Simulation summary

Calculations on an individual Mn adatom at the Rh(111) B-step with triangular microfacets with transition-state theory on RPBE with PBEsol's prefactor (remark: the same calculation in r2SCAN+rVV10 missed its lab check on barriers; only a scale, as the barrier is under 3 kT) yield an on-terrace surface-diffusion hopping rate per path at 250 °C of 1.6e+11 s⁻¹ and an on-terrace surface-diffusion hopping rate per path at 400 °C of 2.9e+11 s⁻¹.

Calculations on an individual Ru adatom at the Au(111) B-step with triangular microfacets with transition-state theory on r²SCAN+rVV10 (remark: this method missed its lab check on barriers; the adatom is metastable, as it's lower once it enters or rearranges the surface) yield an on-terrace surface-diffusion hopping rate per path at 25 °C of 2.8e+10 s⁻¹ and an on-terrace surface-diffusion hopping rate per path at 100 °C of 6.8e+10 s⁻¹.

Calculations on a single Zn atom adsorbed at an A-type, square-microfaceted step of Cu(111) with transition-state theory on RPBE with r²SCAN+rVV10's prefactor (remark: the same calculation in r2SCAN+rVV10 missed its lab check on barriers; only a scale, as the barrier is under 3 kT) yield an on-terrace surface-diffusion hopping rate per path at 25 °C of 3e+11 s⁻¹, an on-terrace surface-diffusion hopping rate per path at 100 °C of 4.2e+11 s⁻¹, an on-terrace surface-diffusion hopping rate per path at 250 °C of 6.1e+11 s⁻¹ and an on-terrace surface-diffusion hopping rate per path at 400 °C of 7.5e+11 s⁻¹.